DFT results

compound	space group	system	functional	remark	result	experiment
monoclinic Hf2ZrIn3C6	P2/m	-	DFT (PBEsol)	-	electronic DOS in a window of about ±0.4 eV centered on the Fermi energy 0.434 states/eV per atom; ΔE_mix vs. P2/m ZrInC2 and P2/m HfInC2 -2.949 meV/atom	-
ordered BiCl1.5I1.5	-	isolated sheet	LAK	doubtful	electron affinity χ 3.79 eV	-
HfO2	Pca21	(100) surface, 5.2 Å film	SCAN	-	calculated minimum direct band gap 4.526 eV	bulk HfO2 (phase not stated): smallest direct gap 5.9 eV
HfZrO4	Pc	-	DFT (PBE)	-	calculated largest E_g near the Fermi energy 3.796 eV; calculated E_gap (HOMO-LUMO) 3.796 eV	-
wurtzite gallium(III) phosphide	-	neutral vacancy on the Ga sublattice (V_Ga), -1.5% biaxial strain in the (0001) plane, 36-atom supercell	DFT (LDA)	doubtful	total spin magnetic moment of the cell 0.215 μ_B; maximum local spin moment 0.025 μ_B	-
tetragonal ordered Sn0.5Si0.5O2	P-42_1m	(1 0 0) surface plane, 6.7 Å thick film	DFT (PBE)	-	IP 7.46 eV	-
W4SSe7	P3m1	neutral Se-on-W antisite (site 1 of 4), 36-atom cell	PBE+D3(BJ)	doubtful	total spin magnetic moment of the cell 0.368 μ_B; maximum local spin moment 0.112 μ_B	-
3R-MoSe2	R3m	sheet, 3 layers	PBE+D3(BJ)	doubtful	IP 4.85 eV	-